hafnium tantalum silicide HfTaSi$_{4}$ (space group #13) / MACE-MPA-0 (machine-learned potential) (remark: without LO-TO splitting) / highest-frequency Γ mode without LO–TO splitting 340 cm⁻¹